LiLaTi2O6 [I-42m] by PBEsol0 => computed minimum direct energy gap 4.281 eV
wurtzite CdS [P63mc] by DFT-HSE06 => computed minimum direct energy gap 1.873 eV; vs experimental value: band gap = 2.42 eV (bulk)
CsI3Pb [I4/mcm, No. 140], uniaxial [100] strain of +1.2% by AM05 => computed minimum direct energy gap 1.500 eV
CsGaO6Re2 [P4/mmm, No. 123], shear strain of +1.12% between the [100] and [001] directions by DFT-PBEsol => near-Fermi-level density of states (DOS, window half-width ≈ 0.2 eV) 0.567 states/eV per atom, energy difference ΔE with respect to the unstrained lattice 0.281 meV atom⁻¹, shear stress component 0.600 GPa
cubic double perovskite AlO6SbSr2, uniaxial [110] strain of +1.5% by DFT-PBE => electron band mass 0.27 m_e
Ag3Cu3Sn2 [Amm2, No. 38], +1.6% (001) biaxial strain by PET-OMat-S (machine-learned potential) => volume per atom 17 Å³/atom
PbSe5Zn4 [Imm2, No. 44] by MACE-MPA-0 (machine-learned potential) => VRH shear modulus G 10.01 GPa, Hill-averaged Young's modulus 28.01 GPa, VRH Poisson's ratio 0.400, speed of sound (longitudinal, polycrystalline) 3.319 km/s, isotropic aggregate VS 1.357 km/s, Debye temperature derived from elastic moduli 153.6 K
GaAlN2 [Cm] by DFT-PBE => electron band mass 0.24 m_e
Co2Mn5O12Sb [C2/m, No. 12] by PBE+U => magnetic moment 1.2 μB per atom
Cr2SbTe [P-6m2, No. 187], (0001)-plane biaxial strain: +2.4%, cell clamped out of plane by DFT-HSE06 => magnetic moment 1.8 μB per atom
zinc-blende AsGa [F-43m, No. 216] by PBEsol0 => computed energy gap 1.5 eV; vs experimental value: band gap = 1.43 eV (sphalerite, at Γ)
TaFe6Si6 [Cmmm] by DFT-PBEsol => magnetic moment 0.0 μB per atom